Simulation summary

CH2NCH(ads) → CH2N(ads) + CH(ads) on TaSi2(10-12) with Si termination; harmonic transition-state theory on rev-vdW-DF2 (remark: this method missed its lab check on barriers; the surface itself rearranges; the barrier may be far too high, as the path may not begin at the reactant's lowest pose); log₁₀ of the forward rate constant kf (s⁻¹) at 200 °C: 3.0; log₁₀ of the forward rate constant kf (s⁻¹) at 300 °C: 4.8; log₁₀ of the forward rate constant kf (s⁻¹) at 400 °C: 6.1; log10(k_rev/s⁻¹) at 300 °C, per site at unit coverages: -2.0
CH3C(O)2CC(CH2)O* → CH3C(O)O* + CH2C(C)O* on Mo(111); harmonic transition-state theory on optB88-vdW//rev-vdW-DF2 (remark: the same calculation in rev-vdW-DF2 missed its lab check on barriers); log₁₀ of the forward rate constant kf (s⁻¹) at 200 °C: 8.1; log₁₀ of the forward rate constant kf (s⁻¹) at 300 °C: 9.1; log₁₀ of the forward rate constant kf (s⁻¹) at 400 °C: 9.8; log10(k_rev/s⁻¹) at 300 °C, per site at unit coverages: 1.4
SiH2CH3(ads) → CH3(ads) + SiH2(ads) on NbSi2(10-12) with Si termination; harmonic transition-state theory on optB88-vdW//rev-vdW-DF2 (remark: the same calculation in rev-vdW-DF2 missed its lab check on barriers); log₁₀ of the forward rate constant kf (s⁻¹) at 200 °C: 0.8; log₁₀ of the forward rate constant kf (s⁻¹) at 300 °C: 2.9; log₁₀ of the forward rate constant kf (s⁻¹) at 400 °C: 4.4; log10(k_rev/s⁻¹) at 300 °C, per site at unit coverages: 2.3
conversion of adsorbed CCHCH2CCCH2CHC and adsorbed oxygen into adsorbed CCHCH2CCCHCHC and adsorbed OH on Ir(211); harmonic transition-state theory on optB88-vdW//rev-vdW-DF2 (remark: the same calculation in rev-vdW-DF2 missed its lab check on barriers); log₁₀(k1/s⁻¹), forward step, per site with θ = 1 for each adsorbed reactant, T = 200 °C: 2.2; log₁₀(k1/s⁻¹), forward step, per site with θ = 1 for each adsorbed reactant, T = 300 °C: 4.1; log₁₀(k1/s⁻¹), forward step, per site with θ = 1 for each adsorbed reactant, T = 400 °C: 5.5; log10(k_rev/s⁻¹) at 300 °C, per site at unit coverages: 0.7
reaction Pt(MeCp)(CH3)3* → Pt(MeCp)(CH2)(CH3)2* + H* on Pt(111); harmonic transition-state theory on r2SCAN+rVV10//rev-vdW-DF2 (remark: the same calculation in rev-vdW-DF2 missed its lab check on barriers); log₁₀ of the forward rate constant kf (s⁻¹) at 200 °C: 3.3; log₁₀ of the forward rate constant kf (s⁻¹) at 300 °C: 4.9; log₁₀ of the forward rate constant kf (s⁻¹) at 400 °C: 6.1; log10(k_rev/s⁻¹) at 300 °C, per site at unit coverages: -10.3; log₁₀ of the surface reaction probability per collision from the gas phase at 300 °C: 0.0
the reaction CHC* → C2* + H* on Rh(111); harmonic transition-state theory on optB88-vdW//rev-vdW-DF2 (remark: the same calculation in rev-vdW-DF2 missed its lab check on barriers); log₁₀ of the forward rate constant kf (s⁻¹) at 200 °C: 0.2; log₁₀ of the forward rate constant kf (s⁻¹) at 300 °C: 2.6; log₁₀ of the forward rate constant kf (s⁻¹) at 400 °C: 4.2; log10(k_rev/s⁻¹) at 300 °C, per site at unit coverages: 6.9
surface reaction Si2H6* + Cl* ⟶ SiH3SiH2* + HCl* on the Ni/Si-terminated NiSi(111) slab; harmonic transition-state theory on r2SCAN+rVV10//rev-vdW-DF2 (remark: the same calculation in rev-vdW-DF2 missed its lab check on barriers); log₁₀(k1/s⁻¹), forward step, per site with θ = 1 for each adsorbed reactant, T = 200 °C: -0.9; log₁₀(k1/s⁻¹), forward step, per site with θ = 1 for each adsorbed reactant, T = 300 °C: 1.7; log₁₀(k1/s⁻¹), forward step, per site with θ = 1 for each adsorbed reactant, T = 400 °C: 3.5; log10(k_rev/s⁻¹) at 300 °C, per site at unit coverages: 6.8
dissociation of adsorbed CH3CCHC(CH3)O into adsorbed CH3CCHCCH3 and O on the Al/Ir-terminated IrAl(110) surface; harmonic transition-state theory on r2SCAN+rVV10//rev-vdW-DF2 (remark: the same calculation in rev-vdW-DF2 missed its lab check on barriers); log₁₀ of the forward rate constant kf (s⁻¹) at 200 °C: 7.2; log₁₀ of the forward rate constant kf (s⁻¹) at 300 °C: 8.2; log₁₀ of the forward rate constant kf (s⁻¹) at 400 °C: 8.9; log10(k_rev/s⁻¹) at 300 °C, per site at unit coverages: 2.6